Calculated properties

Within r2SCAN+rVV10 with HSE06 band edges, RhTe (10-11)/SrZnO2 (001) (remark: this method failed a lab check: a barrier's change between two metals on one substrate) is found to have a φ_Bn of 1.03 eV and a φ_Bp of 2.82 eV.